## Mg2Hg4TeSe5 [Cm]
r2SCAN meta-GGA results
V/N: 29.4 A^3/atom

## Sr3Cr2O6 [I4/mmm]
r2SCAN+rVV10 results
calculated band gap E_g: 0.00 eV

## Ba6NaCd2In3 [Immm], +1% biaxial strain in the (010) plane
r2SCAN meta-GGA results
wavenumber of the lowest-lying optical phonon at the Brillouin zone centre (negative if imaginary): 24.30 cm^-1

## LiNi2IO6 [R3]
HSE06 hybrid DFT results
lattice parameter a: 5.100 Å
c-axis length: 14.03 Å
theoretical density: 5.473 g/cm^3
average nearest-neighbour interatomic distance: 1.919 Å

## Zr2N [I41/amd], +1.5% biaxial strain in the (001) plane
r2SCAN meta-GGA results
wavenumber of the lowest-lying optical phonon at the Brillouin zone centre (negative if imaginary): 159.4 cm^-1

## HfNbW2N4 [P3m1]
r2SCAN+rVV10 results
calculated band gap E_g: 0.00 eV

## Ba2SrCaS4 [Cmmm]
DFT (PBEsol) results
remark: doubtful
hole effective mass (harmonic mean over directions): 0.514 m_0

## B4CO4 [I-4]
r2SCAN meta-GGA results
wavenumber of the lowest-lying optical phonon at the Brillouin zone centre (negative if imaginary): 487.7 cm^-1
average κ_L at 300 K: 130.9 W m-1 K-1
in-plane (⊥ c) lattice thermal conductivity at 300 K: 133.4 W m-1 K-1
isotopically pure lattice thermal conductivity κ_pure at 300 K, averaged over x, y and z: 138.1 W m-1 K-1

## Rb3Sc2AlSb3H3 [R3]
DFT (PBEsol) results
calculated band gap E_g: 1.53 eV

## CsNbO3 (cesium metaniobate) [R3m]
r2SCAN+D3(BJ)-ATM results
maximum phonon frequency at Γ (simulation cell): 845.1 cm^-1

## cotunnite hafnium(IV) oxide, +1.2% biaxial strain in the (001) plane
MS-B86bl results
calculated E_g (direct): 3.725 eV
lab value: unstrained HfO2 (phase not stated): smallest direct gap = 5.9 eV

## TiTa2Si2 [P4/mbm]
r2SCAN meta-GGA results
density of states N(E) averaged over approximately E_F ± 0.2 eV: 0.251 states/eV per atom